DFT results

| crystal | symmetry | functional | E_g^dir − E_g (DD-r2SCANH) [eV] |
|---|---|---|---|
| SrICl | Pnma | DD-r²SCANH with spin-orbit coupling | 0.00 |
| zirconium dichloride | P63/mmc, no. 194 | DD-r²SCANH with spin-orbit coupling | 0.59 |
| NaCuHfSe3 | Cmcm | DD-r²SCANH with spin-orbit coupling | 0.05 |
| Cs2SiAsP | C2/m, no. 12 | DD-r²SCANH with spin-orbit coupling | 0.36 |
| BaNbO2N | Ima2 | DD-r²SCANH with spin-orbit coupling | 0.00 |
| TeO2 | Fdd2 | DD-r²SCANH with spin-orbit coupling | 0.67 |
| Cd2SbI | I-42d, no. 122 | DD-r²SCANH with spin-orbit coupling | 0.00 |
| rubidium hydroxide | Cmc21, no. 36 | DD-r²SCANH with spin-orbit coupling | 0.00 |